| crystal | space group | system | method | result |
|---|---|---|---|---|
| cubic TiTaCr₄ | F4̄3m | -2% (110) biaxial strain | DFT (PBEsol) | density of states within about 0.2 eV of the Fermi level 0.635 states/eV per atom; energy relative to the unstrained cell 12.31 meV/atom; mean in-plane stress, positive in tension -7.596 GPa |
| HfAu5Al | P4/mmm | on the lattice of HfPt5Al | HSE06 hybrid DFT | density of states within about 0.2 eV of the Fermi level 0.455 states/eV per atom |
| tetragonal TiNbZn₂ | P4/mmm | ε_[100] = -1%, uniaxial | WC | density of states within about 0.2 eV of the Fermi level 0.697 states/eV per atom; mean Fermi velocity 3.771 10⁵ m/s |
| trigonal NbSi₃C₄ | P3m1 | - | HSE06 hybrid DFT | density of states within about 0.2 eV of the Fermi level 0.265 states/eV per atom |